Simulation summary

At the r2SCAN level, Mg diffusing by the vacancy mechanism in Al₃Ru₂ (space group I4/mmm) (substituting for Al, as a complex with a vacant Al site) (remark: not checked against measurements) shows a solute-vacancy binding energy (positive if they attract) of 0.15 eV.
According to PBEsol on r2SCAN geometries, K diffusing by the vacancy mechanism in purple gold (AuAl₂) (space group Fm3̄m) (substituting for Al, as a complex with a vacant Al site) (remark: not checked against measurements; may not be converged with the cell's size) has a solute-vacancy binding energy (positive if they attract) of 1.34 eV.
According to RPBE on r2SCAN geometries, Fe diffusing by the vacancy mechanism in AlSc (space group Pm3̄m) (substituting for Sc, as a complex with a vacant Sc site) (remark: not checked against measurements; may not be converged with the cell's size) has a solute-vacancy binding energy (positive if they attract) of 0.20 eV.
According to PBEsol on r2SCAN geometries, Sc diffusing by the vacancy mechanism in AlMo₃ (space group Pm3̄n) (substituting for Mo, as a complex with a vacant Mo site) (remark: not checked against measurements) has a solute-vacancy binding energy (positive if they attract) of 0.74 eV.